According to r2SCAN, MgFePt2 (P4/mmm) (-0.5% biaxial strain in the (001) plane) has a DOS near E_F (about ±0.2 eV) of 0.446 states/eV per atom, a mean carrier speed at the Fermi energy of 5.691 10⁵ m/s, a spin polarization ratio near the Fermi energy of -51.46 %, a maximum local spin moment of 3.384 μ_B, a strain energy E_s of 0.428 meV/atom and an average in-plane stress (tensile positive) of -1.132 GPa.